Simulation summary

Crystal & Space group & Case & Functional & Remark & Lowest plasmon energy for the most conductive or the average polarisation [eV] \\
\hline
Sc3HgC & Pm-3m & - & r²SCAN, for the best-conducting or the mean polarisation & - & 13.73 \\
cubic CaScPt$_2$ & Fm$\bar{3}$m, cubic & wavelength: 633, thickness: 10 & PBEsol, for the best-conducting or the mean polarisation & above a zero of ε1 at 2.91 eV that is too damped to count & 10.94 \\
orthorhombic PdTl$_2$Po$_2$ & Pbam, orthorhombic & - & r²SCAN+rVV10, for the best-conducting or the mean polarisation & - & 12.49 \\
SrIn2C4 & P6/mmm & - & r²SCAN+rVV10, for the best-conducting or the mean polarisation & above a zero of ε1 at 1.43 eV that is too damped to count & 8.22 \\
CaCu3Zn2 & Cmmm & - & r²SCAN, for the best-conducting or the mean polarisation & - & 12.07 \\
BaCu2Al2 & I4/mmm & wavelength: 555, thickness: 10 & PBEsol, for the best-conducting or the mean polarisation & - & 11.04 \\
CaZrPt & F-43m & - & r²SCAN, for the best-conducting or the mean polarisation & - & 3.42 \\
tetragonal LiBaBiTe & I4/mmm, tetragonal & - & r²SCAN+rVV10, for the best-conducting or the mean polarisation & - & 2.13 \\